DFT results

| formula | system | functional | dNN(Nb–Se) at q = -2 [Å] | distance of the Nb atom from the lattice site, charge -2 [Å] |
|---|---|---|---|---|
| monoclinic As2Se3 | Nb-on-As substitution (Nb(As)), 4e Wyckoff site, 3 Se neighbours, mean distance 2.43 Å | DD-RSH-CAM | 2.36 | 1.30 |